When Co3Ni2Rh (C2/m) is calculated with r2SCAN+rVV10, the density is 9.81 g/cm³, the energy above competing phases is 30 meV/atom, the cohesive energy is 5.09 eV/atom and the states at Fermi level is 0.97 per eV per atom.

We ran r2SCAN on BAsO3 (Pc) and found that its density is 3.08 g/cm³, its energy above competing phases is 52 meV/atom and its cohesive energy is 5.37 eV/atom.